Calculated properties

Compound  Space group  Case  Method  Remark  Result
cubic HfCr₂  Fd3̄m, No. 227  neutral Hf monovacancy (VHf), supercell size: 24 atoms  r²SCAN  -  density of states within about 0.4 eV of the Fermi level 1.028 states/eV per atom
CoPtNi2Al4  I4/mmm  neutral Al vacancy, 32-atom cell  SCAN+rVV10  -  density of states within about 0.4 eV of the Fermi level 0.326 states/eV per atom; spin polarisation near the Fermi level 6.11 %; net spin moment of the cell 6.177 μB; largest spin moment on one atom 1.358 μB
monoclinic LaYRh₂Ge₄  C2/m, No. 12  Sn substitutional on Ge (SnGe) (site 2 of 3), sublattice concentration 1/16  GGA-PBEsol  -  density of states within about 0.4 eV of the Fermi level 0.434 states/eV per atom
tetragonal Zr₅Ru  P4/mmm, No. 123  neutral Ru monovacancy (VRu), supercell size: 24 atoms  vdW-DF-cx  doubtful: the average over energy may be far from the value at the Fermi level itself, and can even change the other way  density of states within about 0.4 eV of the Fermi level 1.205 states/eV per atom
monoclinic Pt₅PdSe₁₂  C2/m, No. 12  -  rVV10  -  density of states within about 0.4 eV of the Fermi level 0.297 states/eV per atom
tetragonal V₄SbSe₈  I4̄m2, No. 119  -  HSE  -  density of states within about 0.4 eV of the Fermi level 0.172 states/eV per atom; spin polarisation near the Fermi level 26.92 %; largest spin moment on one atom 1.958 μB
monoclinic Co₂Hf₃Si₄  C2/m, No. 12  neutral Hf monovacancy (VHf) (13-fold site), supercell size: 27 atoms  WC  -  density of states within about 0.4 eV of the Fermi level 0.549 states/eV per atom
monoclinic Mg₂ZrIr₃  P2/m, No. 10  -  optB88-vdW  -  density of states within about 0.4 eV of the Fermi level 0.309 states/eV per atom
tetragonal Ca₂GaBi₄  I4/mmm, No. 139  neutral Ca antisite on the Bi site (CaBi), supercell size: 28 atoms  SCAN  -  density of states within about 0.4 eV of the Fermi level 0.388 states/eV per atom
orthorhombic Ti₆VRh₅  Cmmm, No. 65  -  GAM  -  density of states within about 0.4 eV of the Fermi level 0.969 states/eV per atom
cubic CaPtSi  P2₁3, No. 198  -  GGA-PBEsol  -  density of states within about 0.4 eV of the Fermi level 0.286 states/eV per atom; shear modulus (Hill average) 18.07 GPa; Young's modulus (Hill average) 50.79 GPa; elastic constant C11 100.4 GPa; elastic constant C12 84.63 GPa; elastic constant C44 31.11 GPa
Hf5Te4  I4/m  Y substituting for Hf (12-fold site), 6.67% Y  GGA-PBEsol  -  density of states within about 0.4 eV of the Fermi level 0.575 states/eV per atom
orthorhombic ordered ZrBr₂.₅Cl₀.₅  Amm2, No. 38  neutral Cl monovacancy (VCl), supercell size: 32 atoms  rVV10  -  density of states within about 0.4 eV of the Fermi level 0.720 states/eV per atom
tetragonal Ni₉Si₂Sb  P4/mmm, No. 123  neutral Sb antisite on the Ni site (SbNi) (site 4 of 4), supercell size: 48 atoms  GGA-PBEsol  -  density of states within about 0.4 eV of the Fermi level 0.634 states/eV per atom
tetragonal LaZnAl₂Si  I4mm, No. 107  neutral La monovacancy (VLa), supercell size: 25 atoms  AM05  -  density of states within about 0.4 eV of the Fermi level 0.425 states/eV per atom
rhombohedral IrRh  R3̄m, No. 166  neutral interstitial C (Cᵢ), supercell size: 32 atoms  r²SCAN  -  density of states within about 0.4 eV of the Fermi level 1.100 states/eV per atom
tetragonal PdPt₃Ni₄Ge₂Ti₂  I4mm, No. 107  -  optPBE-vdW  doubtful: the average over energy may be far from the value at the Fermi level itself, and can even change the other way  density of states within about 0.4 eV of the Fermi level 0.498 states/eV per atom
tetragonal V₅Se₄  I4/m, No. 87  Ru substitutional on vanadium (Ru_V) (12-fold site), sublattice concentration 1/15  GGA-PBEsol  -  density of states within about 0.4 eV of the Fermi level 0.807 states/eV per atom
rhombohedral HfTa₂VC₃  R3m, No. 160  -  GGA-PBEsol  -  density of states within about 0.4 eV of the Fermi level 0.601 states/eV per atom
triclinic Pd₃Nb₆S₁₆Br₂  P1, No. 1  long dopant–dopant distance  optB88-vdW  -  density of states within about 0.4 eV of the Fermi level 0.229 states/eV per atom
monoclinic SrAg₄Ge₂  P2/m, No. 10  neutral Ag interstitial (Agᵢ), supercell size: 28 atoms  HSE  -  density of states within about 0.4 eV of the Fermi level 0.269 states/eV per atom
Zr3RuAl3Ge2  P31m  Si substituting for Ge, 1 in 6  GGA-PBEsol  -  density of states within about 0.4 eV of the Fermi level 0.542 states/eV per atom
orthorhombic Fe₅B₂Si  Fmmm, No. 69  Ga substitutional on Si (GaSi), sublattice concentration 1/4  GGA-PBEsol  -  density of states within about 0.4 eV of the Fermi level 0.900 states/eV per atom; spin polarisation near the Fermi level -40.66 %; net spin moment of the cell 31.71 μB; largest spin moment on one atom 1.929 μB
tetragonal ordered TiPtCuIn₀.₅Al₀.₅  P4̄m2, No. 115  Hf substitutional on Ti (HfTi) (14-fold site), sublattice concentration 1/8  GGA-PBEsol  -  density of states within about 0.4 eV of the Fermi level 0.428 states/eV per atom